Calculated properties

Crystal & Space group & System & Method & Remark & Energy of the A-step island minus the B-step island's [meV] & Energy of the A-step island minus the B-step island's (per atomic spacing of perimeter) [meV] \\
\hline
Ti & P6$_{3}$/mmc & 10-atom triangular titanium adislands on the (0001) face, one monolayer in height, in registry with no stacking fault, not reconstructed, 6×6 periodic cell, perimeter of type A steps (square microfacets) for one and type B steps (triangular microfacets) for the other & DFT-PBEsol & not checked against measurements; includes the corners and the periodic images & 192 & 14.3 \\